Calculated properties

Compound  Space group  System  Theory  Remark  Workfunction [eV]
Hf2AlB6  P6/mmm  (10-10) surface, 9.2 Å film  r²SCAN+SOC  -  4.27
NbNi2 (10-10) surface  P63/mmc  12.3 Å thick film  HSE06 hybrid DFT  -  4.10
MgSc2N (10-10) surface  P63/mmc  13.9 Å thick film  DFT-LDA  -  3.16
AuAg3 (010) surface  C2/m  7.2 Å thick film  GGA-PBEsol  -  4.50
Ba2As  Fm-3m  (110) surface, 13.6 Å film  GGA-PBEsol  -  2.40
Heusler Ni2CuSb (110) surface  -  4.2 Å thick film  HSE06 hybrid DFT  -  4.51
TaPt  Pmma  (001) surface, 19.9 Å film  HSE06 hybrid DFT  -  3.82
Ca2VIr3 (10-10) surface  P63/mmc  14.2 Å thick film  r²SCAN+SOC  -  3.13
ScAgGa  P-62m  (10-10) surface, 12.8 Å film  r²SCAN+D3(BJ)  -  3.95
Sc2Mn2Ga2C (100) surface  C2/m  4.3 Å thick film  r2SCAN meta-GGA  -  3.84
ScAsTe (100) surface  P4/nmm  9.7 Å thick film  HSE12s+SOC  doubtful: this k-mesh is coarse for a metal  4.84
Sn2Te2Se  -  S_Se defect in a sheet, 1 out of 7  r2SCAN meta-GGA  -  4.93
ZrTi4Co (110) surface  P4/mmm  4.2 Å thick film  GGA-PBEsol  -  3.98
Ca2Cu3Ga (10-10) surface  P63/mmc  13.8 Å thick film  HISS  -  2.37
Pt4PdCu4 (100) surface  I4/mmm  8.0 Å thick film  r²SCAN+SOC  -  4.89
LaNi2Zn5 (010) surface  Immm  10.8 Å thick film  BLYP  -  2.70